Computed values

| formula | space group | method | formation energy [eV per atom] |
|---|---|---|---|
| tetragonal Cu2ZnHfTe4 | P-42m, #111 | HSEsol | -0.57 |
| rhombohedral CsKSe | R-3m, #166 | DFT-PBE | -1.08 |
| cubic Cs2PbHgF6 | Fm-3m, #225 | DFT-HSE06 | -2.31 |
| PmHBr2 | P63/mmc | rev-vdW-DF2 | -1.59 |
| hexagonal Cu2ZrF10 | P-6m2, #187 | DFT-r2SCAN | -2.50 |
| orthorhombic V5Co2B12 | Immm, #71 | DFT-PBE | -0.68 |
| tetragonal LiRuF4 | I41md, #109 | DFT-r2SCAN | -2.31 |
| half-Heusler YAuSn | F-43m | DFT-r2SCAN | -0.96 |